{"compound": "HgTe3Zn2", "space_group": "I-4m2", "system": "(1 0 0)-oriented surface, film thickness 4.4 Å", "method": "DFT (PBEsol)", "computed band gap [eV]": 1.66}
{"compound": "NbNiV", "space_group": "Amm2", "system": "Ta_V defect (site 1 of 3), substituted fraction x = 1/12", "method": "r2SCAN+SOC", "density of states within about 0.4 eV of the Fermi level [states/eV per atom]": 1.075}
{"compound": "P2PtRb4", "space_group": "C2/m", "method": "DFT (PBEsol)", "volume [Å³ per atom]": 36.6}
{"compound": "Ti12Al2SnPb", "space_group": "P3m1", "method": "vdW-DF3-opt1", "remark": "doubtful: it includes the strain energy of another functional's geometry", "formation energy [eV per atom]": -0.24}
{"compound": "CoCuLaP2", "space_group": "I-4m2", "system": "(1 0 0)-oriented surface, film thickness 7.9 Å", "method": "BLYP", "density of states within about 0.2 eV of the Fermi level [states/eV per atom]": 0.691}
{"compound": "Cl2KTl", "space_group": "Fm-3m", "system": "(1 1 0)-oriented surface, film thickness 8.0 Å", "method": "DFT-LDA", "ionization potential [eV]": 5.93}
{"compound": "Sr2YTaO6", "space_group": "P21/c", "system": "(010) surface, 8.8 Å film", "method": "DFT (r2SCAN)", "ionization potential [eV]": 5.78}
{"compound": "BiInOSc4", "space_group": "P21/m", "system": "V_Sc[0] defect (site 2 of 3), 28-atom simulation cell, with respect to the elemental phases", "method": "MACE-MPA-0 (machine-learned potential)", "formation energy [eV]": 1.17}
{"compound": "Pb3SeTe2", "space_group": "Pmmn", "system": "(1 0 0)-oriented surface, film thickness 6.7 Å", "method": "PET-OMat-S (machine-learned potential)", "surface energy [J/m²]": 0.44}
{"compound": "F2O3Sr4", "space_group": "C2/m", "system": "(0 1 0)-oriented surface, film thickness 3.6 Å", "method": "SevenNet-l3i5+D3(BJ) (machine-learned potential)", "surface energy [J/m²]": 0.87}
{"compound": "B1 OZn", "system": "Ge_Zn defect, substituted fraction x = 1/16", "method": "DFT (r2SCAN)", "lattice constant a [Å]": 4.309, "mean distance from the doped site to its 6 nearest neighbours [Å]": 2.249, "change in volume per atom [%]": 2.328}
{"compound": "OZn2Zr4", "space_group": "P-1", "method": "hybrid DFT (HSE06)", "computed band gap [eV]": 0.00}